Calculated properties

At the r2SCAN meta-GGA level, an O vacancy with added NH near the interface of amorphous HfO2 on amorphous In2O3 (at a depth of 0.0 Å in amorphous HfO2 from interface 1) (remark: one site in one model; one charge is only metastable; the glass itself may hold the carrier; the passivant doesn't stay bonded at the defect; the defect moves or rebonds away from this site; a nearby site is lower; a lower state of another sort isn't counted; includes a wider rearrangement of the stack; its depth differs with its charge; the same calculation in HSE06 missed its lab check) shows an ε(+5/+4) − E_VBM, a-In2O3 of 1.25 eV.